Computed values

Formula; Case; Functional; Remark; Quadrupole coupling constant CQ(²⁷Al) [MHz]; Asymmetry of the EFG tensor
aluminium nitride; zirconium substituting for aluminum neighboring a nitrogen-site vacancy, charge 0, spin 1, about Cs symmetry, nucleus: Al with 4 N at 1.88 to 1.90 Å, 3.31 Å from the atom with the most spin, mean of 2 alike; HSE; the sign means little, as η is near 1; -1.70; 0.93